Simulation summary

Q: What does rev-vdW-DF2 give for subsurface interstitial N under the Al/Sc-terminated Al3Sc(111) surface (1.1 N atoms/nm², most stable site up to 2.15 Å deep) (remark: this method missed its lab check on pure metals)?
A: The nitrogen absorption energy (gas reference: NH3 minus 3/2 H2, negative for exothermic uptake) is -0.56 eV and the relative energy vs. surface N is -0.12 eV.

Task: estimate the r²SCAN+rVV10 result for a copper-for-indium substitution in zinc-blende InAs (No. 216).
Answer: d_min(Cu–As), q = -1 2.33 angstrom and Cu dopant offset from the lattice site at q = -1 0.12 angstrom

Task: estimate the scalar-relativistic r²SCAN result for the N + Ni system (two neutral atoms in free space) (b = 0 trajectory on the lowest electronic state found, as a function of relative translational energy) (remark: not checked against measurements).
Answer: minimum interatomic separation R_min in a collision at 1000 eV 0.3646 angstrom and minimum interatomic separation R_min in a collision at 3000 eV 0.2261 angstrom

Q: What does optB88-vdW//r²SCAN+rVV10 give for the reaction O-H* + Hf(NMe2)4 → O-Hf(NMe2)3* + HNMe2 (Hf(NMe2)4 = tetrakis(dimethylamido)hafnium) at a full inhibitor layer of bis(dimethylamino)dimethylsilane (bound by SiMe2(NMe2)2 + H* → SiC4H12N* + C2H7N; 2.0 per nm²), less one molecule per cell, on a-TiO2 with a surface OH coverage of 4.1 per nm² (1.46 nm² periodic slab model) (remark: not checked against measurements; one patch of a glass that a learned potential made)?
A: The reaction energy to the adsorbed products, relative to the separated reactants is -2.27 eV and the overall reaction energy, separated reactants to separated products is -1.59 eV.

Q: What does LDA on rescaled PBEsol geometries give for the (4 3 -1) facet of Mo (No. 229) (miscut from (110), without reconstruction) (remark: not checked against measurements)?
A: The electron work function is 4.6 eV.

Task: estimate the B3LYP-D4/C-PCM result for the third intermediate in the aqueous cleavage of the Si-N bond of Si(NHSiH3)(NH2)2-NHSiH3 (a cluster model of silicon nitride) by water (helped by H3PO4) (3 further explicit waters, etchant at 1 mol/L, associative path; at this point: adduct).
Answer: Si–N_LG distance (LG: leaving group) 1.758 angstrom, Si–O bond distance (new bond) 1.652 angstrom and angle between the newly formed bond and the leaving-group bond 117 °

Task: estimate the ωB97M-V/C-PCM//B3LYP-D4 result for the NH3-assisted W-O hydrolysis step in aqueous etching of WO3 (modeled by the WO2(OH)-OWO2OH cluster) (hydrolytic pathway, 1 M etchant, 3 added explicit waters) (remark: this method missed its lab check; the metal has fewer neighbors than in many solids, so may react far more easily than its film; the metal may hold too few waters; ωB97M-V's barriers on metals are below measured ones; forms with a further bridge, which can be much lower, were left out).
Answer: free energy of activation ΔG_act (25 °C, max. rise from reactants or any prior minimum) 61.0 kJ/mol and log10 of the Eyring rate constant per bond (s⁻¹) at 25 °C and 1 M etchant 2.1

Task: estimate the PBEsol on rescaled r²SCAN geometries result for the B-H pair (interstitial B and interstitial H) in Cu (Fm-3m) (108-site supercell, 2.73 Å apart, sharing 2 host neighbours, B beside 6 Cu, H beside 6 Cu) (remark: not checked against measurements; the lone B has another site of nearly the same energy).
Answer: pair binding energy (positive when binding is favorable) -0.052 eV

Q: What does ωB97M-V/SMD//B3LYP-D4 with no outer waters and a literature proton hydration energy give for the aqueous equilibrium [FeF3(H2O)3] ⇌ [FeF3(OH)(H2O)2]⁻ + H⁺ (remark: this method missed its lab check; the method's mean absolute error on like measurements is 4.1 log units)?
A: The acid dissociation exponent at 25 °C is 5.3 and the Δ_rG° at 25 °C is 30.2 kJ/mol.

Q: What does LAK on r²SCAN geometries give for an O atom (of a hydroxyl; neighbours Zn at 1.97 Å (which has 4 O), In at 2.19 Å (5 O), In at 2.43 Å (4 O); H at 0.981 Å; 0.98 Å from the defect) at interstitial H (charge -1; as a hydroxyl; nearest metals Zn at 2.4 Å, In at 2.5 Å, In at 2.5 Å, In at 2.6 Å and Ga at 2.9 Å) in amorphous InGaZnO4 of low density (5.53 g/cm³) (remark: such values missed their lab check; a learned potential made the glass; it may ionize in a larger cell; metals trap two of the electrons, and in HSE06 such forms are almost never as stable as charge +1; the sign means little, as η is near 1)?
A: The C_Q(¹⁷O) is -5.13 MHz and the η (EFG) is 0.77.

Q: What does ωB97M-V without VV10//ωB97X-D3(BJ) give for gaseous SiMe(NH2)3 (name: triamino(methyl)silane) (remark: not checked against measurements)?
A: The mean static electronic polarisability is 9.71 Å³.

Task: estimate the DFT (r2SCAN) result for a free-standing 0.63 nm diameter [001] nanowire of MoSi2 (I4/mmm) (18 atoms per repeat, as Mo6Si12, in a competing spin state with moments of up to 0.13 μB that sum to 0.5 μB).
Answer: energy per 18-atom cell relative to the nonmagnetic state -0.004 eV